1. bare α-Al2O3(0001), band of the antisymmetric N-C stretch of CH3 bonded to N (the higher in wavenumber of 2 such; one mode per cell) at the reacting site after the step SiMe2(NMe2)2 → SiMe2(NMe2)* + NMe2*, 1.4 nm² cell: DFT (PBEsol) (remark: not checked against measurements; other bonds also changed, which the equation doesn't show; the product may have lower forms; rough, from few k-points) absolute IR intensity A per cell (E ∥ surface, both directions summed) 100 km/mol